Computed values

r²SCAN predicts that a neutral missing Sb atom (v_Sb) (next to 2 Ba, 3 Ga and 1 Sn) in BaGaSnSb3 in P21/m, no. 11 (24-atom host supercell) has a density of states within about 0.4 eV of the Fermi level of 0.333 states/eV per atom.

GGA-PBEsol gives a Ga substitutional on Ge (Ga_Ge) (5-fold site) in CaZn4Ge3 in P4/mmm, no. 123 (1 out of 12) a density of states within about 0.4 eV of the Fermi level of 0.203 states/eV per atom.

r²SCAN predicts that W2B in I4/mcm has a density of states within about 0.4 eV of the Fermi level of 0.502 states/eV per atom.

r²SCAN predicts that a Cd substitutional on Co (Cd_Co) in Ba2CoPtO6 in Fm-3m, no. 225 (1 out of 4) (remark: not the ground state) has a density of states within about 0.4 eV of the Fermi level of 0.418 states/eV per atom, a spin polarisation near the Fermi level of -83.69 %, a net spin moment of the cell of 17 μB and a largest spin moment on one atom of 2.936 μB.

r2SCAN+SOC predicts that a neutral Br interstitial (Br_i) in Ba4PtPdBr2 in P2/m, no. 10 (32-atom host supercell) has a density of states within about 0.4 eV of the Fermi level of 0.495 states/eV per atom.

r²SCAN gives orthorhombic La2CoO4 in Cmce a density of states within about 0.4 eV of the Fermi level of 0.140 states/eV per atom, a spin polarisation near the Fermi level of -52.27 % and a largest spin moment on one atom of 2.269 μB. Measurements on it find an ordered moment of 2.9 μB (for Co).

optB88-vdW predicts that HfPtSe3Te in P1, no. 1 has a density of states within about 0.4 eV of the Fermi level of 0.255 states/eV per atom.

HISS predicts that a neutral missing Si atom (v_Si) (site 4 of 5) in SnSi5CGe5 in Cm, no. 8 (36-atom host supercell) has a density of states within about 0.4 eV of the Fermi level of 0.140 states/eV per atom.

GGA-PBEsol predicts that Sc2ZrO in Cmmm has a density of states within about 0.4 eV of the Fermi level of 0.892 states/eV per atom, a shear modulus (Hill average) of 51.57 GPa, a Young's modulus (Hill average) of 132.5 GPa, a Poisson's ratio (Hill average) of 0.285, a longitudinal speed of sound in a polycrystal of 5.969 km/s and a transverse speed of sound in a polycrystal of 3.275 km/s.

GGA-PBEsol predicts that a Cl substitutional on Br (Cl_Br) (4-fold site) in Na2FeBr4 in Cmmm, no. 65 (1 out of 16) has a density of states within about 0.4 eV of the Fermi level of 0.463 states/eV per atom, a spin polarisation near the Fermi level of -99.99 %, a net spin moment of the cell of 16 μB and a largest spin moment on one atom of 3.515 μB.

GGA-PBEsol predicts that vanadium monoxide in P4/nmm, no. 129 has a density of states within about 0.4 eV of the Fermi level of 0.806 states/eV per atom.

r²SCAN predicts that a S substitutional on P (S_P) (site 1 of 3) in In8P3Sb5 in P4mm, no. 99 (1 out of 6) has a density of states within about 0.4 eV of the Fermi level of 0.359 states/eV per atom.

r2SCAN+rVV10 predicts that a Co substitutional on Mn (Co_Mn) in VCr2Mn in I4/mmm, no. 139 (1 out of 8) (remark: doubtful: the cells may be in different spin or electronic states, so their differences needn't come from the stated change) has a density of states within about 0.4 eV of the Fermi level of 0.345 states/eV per atom, a spin polarisation near the Fermi level of 18.46 %, a net spin moment of the cell of 1.212 μB and a largest spin moment on one atom of 2.945 μB.

EV93 gives a neutral Pd-on-Rh antisite (site 2 of 3) in Y6Rh5Pd in Cmmm (36-atom cell) a density of states within about 0.4 eV of the Fermi level of 0.515 states/eV per atom.

BEEF-vdW gives a Bi substitutional on Mo (Bi_Mo) (site 2 of 3) in TiMo3S2Se6 in P3m1, no. 156 (1 out of 12) a density of states within about 0.4 eV of the Fermi level of 0.310 states/eV per atom.

GGA-PBEsol gives a Ge substitutional on C (Ge_C) in α-titanium aluminum carbide 312 (1 out of 16) a density of states within about 0.4 eV of the Fermi level of 0.344 states/eV per atom.

r²SCAN predicts that Sr4MoVO8 in Cmmm, no. 65 has a density of states within about 0.4 eV of the Fermi level of 0.226 states/eV per atom, a spin polarisation near the Fermi level of 83.81 % and a largest spin moment on one atom of 1.250 μB.

BEEF-vdW predicts that Mn2Fe10Pt2CoNi in Imm2, no. 44 has a density of states within about 0.4 eV of the Fermi level of 0.797 states/eV per atom, a spin polarisation near the Fermi level of -39.75 % and a largest spin moment on one atom of 3.318 μB.

HSE gives an As substitutional on Si (As_Si) (site 1 of 2) in CaLaAgSi3 in Fmmm, no. 69 (1 out of 12) a density of states within about 0.4 eV of the Fermi level of 0.313 states/eV per atom.

HSE predicts that a neutral Y-on-In antisite in SrY3In4 in P4/mmm (32-atom cell) has a density of states within about 0.4 eV of the Fermi level of 0.584 states/eV per atom.

HSE gives an Y substitutional on Pb (Y_Pb) in lead(IV) oxide in Pnma, no. 62 (1 out of 8) (remark: doubtful: a missing or small moment may come from starting with too little spin, or none) a density of states within about 0.4 eV of the Fermi level of 0.665 states/eV per atom.

DFT-LDA gives a neutral missing vanadium atom (Va_V) (16-fold site) in Ti2V11 in R-3m, no. 166 (52-atom host supercell) a density of states within about 0.4 eV of the Fermi level of 1.385 states/eV per atom.

HSE predicts that a Pb substitutional on Al (Pb_Al) in Pt3Al in P4/mbm, no. 127 (1 out of 8) has a density of states within about 0.4 eV of the Fermi level of 0.426 states/eV per atom.

r²SCAN gives PdNi2Si2 in P4/mbm a density of states within about 0.4 eV of the Fermi level of 0.169 states/eV per atom, a shear modulus (Hill average) of 73.38 GPa, a Young's modulus (Hill average) of 196.5 GPa, an elastic constant C11 of 328.9 GPa, an elastic constant C12 of 144.2 GPa and an elastic constant C13 of 159.2 GPa.

HSE12s predicts that a neutral missing Bi atom (v_Bi) in Sc4GaC2Bi in P-6m2, no. 187 (32-atom host supercell) has a density of states within about 0.4 eV of the Fermi level of 0.272 states/eV per atom.

HSE predicts that a La substitutional on Y (La_Y) in Y3Ni2AuIn3 in P31m, no. 157 (1 out of 9) has a density of states within about 0.4 eV of the Fermi level of 0.458 states/eV per atom.

r²SCAN predicts that a neutral missing Ca atom (v_Ca) (site 1 of 2) in Ca3MgIn12 in P4/mmm, no. 123 (32-atom host supercell) has a density of states within about 0.4 eV of the Fermi level of 0.471 states/eV per atom.

TASK predicts that SrPtIn2 in P21/m, no. 11 has a density of states within about 0.4 eV of the Fermi level of 0.357 states/eV per atom.

GGA-PBEsol predicts that a neutral interstitial C atom (C_i) in BaMgAu in P-6m2, no. 187 (24-atom host supercell) has a density of states within about 0.4 eV of the Fermi level of 0.649 states/eV per atom.

GGA-PBEsol predicts that a Re substitutional on Zr (Re_Zr) in zirconium monosulfide in P4/nmm, no. 129 (1 out of 16) has a density of states within about 0.4 eV of the Fermi level of 0.525 states/eV per atom.

GGA-PBEsol gives V5IrGa2 in I4/mmm, no. 139 a density of states within about 0.4 eV of the Fermi level of 1.231 states/eV per atom.

DFT-LDA gives vanadium monoboride in Pnma, no. 62 a density of states within about 0.4 eV of the Fermi level of 0.311 states/eV per atom.